| formula | functional | result |
|---|---|---|
| oxygen on a monolayer of Co on Cu(111) at -1.5% strain | the mean of r2SCAN and BEEF-vdW | O adsorption energy at 1/4 ML coverage -2.85 eV; energy change on swapping the surface and subsurface layers under oxygen 0.56 eV atom⁻¹ |
| oxygen on a monolayer of Ni on Ni on Co(0001) at +1% strain | the mean of r2SCAN and BEEF-vdW | O adsorption energy at 1/4 ML coverage -2.55 eV; adsorption energy E_ads of the O added between 1/4 and 1/2 ML -1.53 eV; adsorption energy of oxygen on increasing the coverage from 1/2 to 1 ML -0.03 eV; energy change on swapping the surface and subsurface layers under oxygen 0.00 eV atom⁻¹ |